Calculated properties

## WSi2 in I4/mmm, Fe at the W position (Fe_W), element-rich limits at μi = μi(pure element) or where a vacancy formation energy reaches zero, other compounds neglected
optB86b-vdW on r²SCAN geometries results
remark: not checked against measurements; may not be converged with the cell's size
solution energy (W-rich, Fe from bulk Fe): 0.96 eV
solution energy (Si-rich, Fe from bulk Fe): 0.03 eV

## Ni interstitial defect in hydrogenated a-C with 36 at.% H, q = +1, midgap Fermi level, mean over the most stable site in each supercell
r²SCAN results
remark: not checked against measurements; the glass is a bond-switching model
solution energy (against bulk Ni): 2.10 eV
solution energy (against a free Ni atom): -2.49 eV

## LaAlO3 glass, one Ar atom, guest in the most stable position of one cell, its centre 2.21 Å from the nearest atom of the empty glass, nearest guest–host pair Ar–O at 2.76 Å
PBE0-D3(BJ) on r²SCAN+rVV10 geometries results
remark: not checked against measurements; a learned potential made the glass; bonds of the glass change
solution energy (from the free gas, negative if bound): 1.08 eV

## a-SiOₓ with x = 1.75 and one extra Ir atom, q = +1, midgap Fermi level, mean over the most stable site in each supercell
HSE06 on r²SCAN geometries results
remark: not checked against measurements; the glass is a bond-switching model
solution energy (against a free Ir atom): -3.38 eV